{"formula": "Co5Li4O12Sn", "sg": "C2/m", "xc": "r²SCAN+U", "E_hull [meV per atom]": 59, "mass per unit volume [g/cm³]": 5.15, "formation energy E_f calculated with spin–orbit coupling (SOC) [eV atom⁻¹]": -1.583}
{"formula": "FeNi2W", "sg": "I4/mmm", "xc": "DFT-r2SCAN", "DOS(EF) [per eV per atom]": 0.67}